Calculated properties

Compound  Case  Method  Remark  Result
the gas-phase ligand exchange RuHCl3 + SiH4 → RuH2Cl2 + SiH3Cl  -  CCSD(T)//ωB97X-D3(BJ)  not checked against measurements; a ground state's spin is unsure; spin-contaminated; its basis overbinds saddles with such heavy atoms, so the barrier is probably too low  activation enthalpy at 298 K (from separated reactants, singlet path) 3.9 kJ/mol
InGaZnO₄ (amorphous, 6.9 surface OH per nm²)  In atom (bonded to 3 C, and to O of the surface) of intact adsorbed (3-dimethylaminopropyl)dimethylindium, adsorbed at a surface density of 0.86 × 10¹⁴ per cm²  HSE06 ΔSCF on r2SCAN+rVV10 geometries  its lab check passed, but had no case like this; one small patch, and a learned potential made the glass; the surface is metastable, as it has a lower form; partly dissociated, with a bond stretched by over 18%; a bond of the surface opens  core-level In 3d5/2 binding-energy shift (relative to the substrate's own line) -0.48 eV